Simulation summary

RPBE ΔSCF on r2SCAN+rVV10 geometries gives an In atom (in C2H6In; bonded to 2 C, and to 3 Pt of the surface) of the adsorbed product of the step InMe3 → InMe2* + Me* on bare Pt(111) (coverage 0.94 per nm²) (remark: not checked against measurements; the program warned about the relaxation's electronic state; the product may have lower forms) a core-level In 3d5/2 binding-energy shift (relative to In bonded to 3 C in gaseous InMe3, after adding the adsorbate-free surface's work function) of -1.49 eV.